Calculated properties

Within rVV10, Li2LaSbTe3S (Pm) is found to have a ΔEf of -1.03 eV per atom. TaMnRu6 (P4/mmm) was studied in PBEsol, where its ΔEf equals -0.02 eV per atom. Within r2SCAN+rVV10, SnGeSe3 (P-31m) is found to have a ΔEf of -0.34 eV per atom. Within PET-OMAD-S (machine-learned potential), Au5In4Bi (P3m1) is found to have a ΔEf of -0.09 eV per atom. Within PET-OMAD-S (machine-learned potential), Ge6SSe4Te (Cm) is found to have a ΔEf of -0.22 eV per atom. Within TM, NaInSe2 (I-42d) (remark: doubtful: it relaxed to a cell whose proportions differ from the given one's by over 8%) is found to have a ΔEf of -0.81 eV per atom. Within PBEsol, RbHg2GaTe4 (I222) is found to have a ΔEf of -0.39 eV per atom. Within vdW-DF-cx, Al2Si2O7 (P21/c) (remark: doubtful: it includes the strain energy of another functional's geometry) is found to have a ΔEf of -2.91 eV per atom. Experiment gives Al2Si2O7 (phase not stated) a formation enthalpy of -767.5 kcal/mol (298 K).